DFT results

Compound	System	Theory	Remark	¹⁷O quadrupolar coupling constant C_Q [MHz]	Asymmetry parameter η of the electric field gradient tensor
a-InGaZnO4 (cooling rate 270 K/ps)	O atom (bonded to 1 In and 2 Ga; 3.57 Å from the defect) at interstitial H (charge -1; as a hydroxyl; nearest metals Ga at 2.5 Å, Zn at 2.6 Å, Ga at 2.6 Å, In at 2.8 Å and Ga at 3.0 Å)	r2SCAN meta-GGA	such values missed their lab check; a learned potential made the glass; metals trap two of the electrons, and in HSE06 such forms are almost never as stable as charge +1; includes a lasting rearrangement of the glass	5.88	0.62